rhombohedral ordered AlAs0.4P0.6 [R3m, No. 160], ε_biax = +1.5% in the (0001) plane
functional: PET-MAD-S 1.6+D3(BJ) (machine-learned potential)
atomic volume: 21.6 Å3/atom

rhombohedral IGZO [R3m, No. 160], ε_biax = -2% in the (11-20) plane
functional: HSE06
computed electronic band gap: 3.03 eV
measured: unstrained InGaZnO4 (R-3m): band gap 3.5 eV (single crystal)

monoclinic Mo2ReSSe5 [Cm, No. 8], ε_biax = -1.6% in the (001) plane
functional: rVV10
remark: doubtful: the cell may not be fully relaxed
lowest ω_opt(Γ) (< 0 if imaginary): 56.18 cm-1

trigonal HfZrO [P3m1, No. 156], shear strain of +2.4% between the [0001] and [1-100] directions
functional: r2SCAN
mean nearest-neighbour (NN) spacing: 2.296 angstrom
shortest Zr nearest-neighbour distance: 2.323 angstrom
longest center-to-vertex distance in the Zr coordination polyhedron: 2.360 angstrom

tetragonal SrAlSn3 [I4mm, No. 107]
functional: PET-OMAD-S (machine-learned potential)
remark: doubtful: this method may have relaxed the cell to another structure than the given one; without LO-TO splitting
highest-frequency Γ mode without LO–TO splitting: 273 cm-1

trigonal NbTaSi2C4 [P3m1, No. 156], uniaxial [11-20] strain of -2.4%, laterally clamped
functional: PBEsol
lowest ω_opt(Γ) (< 0 if imaginary): 70.47 cm-1

trigonal In3N2P [P3m1, No. 156], ε_[11-20] = +3%, uniaxial
functional: r2SCAN
cell parameter a: 3.735 angstrom
c-axis length: 18.28 angstrom
crystal density: 5.949 g/cm3
mean nearest-neighbour (NN) spacing: 2.246 angstrom
shortest In nearest-neighbour distance: 2.167 angstrom
longest center-to-vertex distance in the In coordination polyhedron: 2.518 angstrom

Cu2GeS2Se [Imm2]
functional: PET-MAD-S 1.6 (machine-learned potential)
lowest ω_opt(Γ) (< 0 if imaginary): 66.10 cm-1
Tr(κ_L)/3 at 300 K: 3.982 W m⁻¹ K⁻¹
average lattice thermal conductivity of the isotopically pure crystal at 300 K: 4.009 W m⁻¹ K⁻¹

orthorhombic B2NP [Pmn21, No. 31]
functional: PBEsol
atomic volume: 8.5 Å3/atom

AlIn3P3Sb [Pm]
functional: PBEsol
atomic volume: 26.0 Å3/atom

monoclinic In2NbVO8 [P2, No. 3]
functional: PBEsol
remark: doubtful
hole effective mass m_h* harmonically averaged over directions: 1.270 m0

PtAg3 [Pm-3m], +2% uniaxial strain along [111]
functional: HSEsol
remark: doubtful: differences from other cells or methods may come from unequal k-meshes, smearings or other settings; without LO-TO splitting
highest-frequency Γ mode without LO–TO splitting: 185 cm-1